| compound | space group | functional | remark | result |
|---|---|---|---|---|
| Al3Zn | P-6m2, #187 | PET-OMAD-S (machine-learned potential) | without LO-TO splitting | top zone-centre optical mode 289 cm-1 |
| ZnHgBeTe3 | Imm2, #44 | hybrid DFT (HSE06) | - | E_form -0.42 eV atom⁻¹ |
| ScSi2 | Cmcm, #63 | DFT (r2SCAN) | without LO-TO splitting | top zone-centre optical mode 454 cm-1 |
| Co2Zn2Ge | P-3m1 | MACE-MPA-0 (machine-learned potential) | without LO-TO splitting | top zone-centre optical mode 260 cm-1 |